DFT results

Task: estimate the r²SCAN+rVV10 result for Bi2AlO5 (P21).
Answer: average volume per atom 13 Å^3/atom

Task: estimate the hybrid DFT (HSE06) result for triclinic HC(NH2)2FeS2 (#2).
Answer: calculated band gap 2.8 eV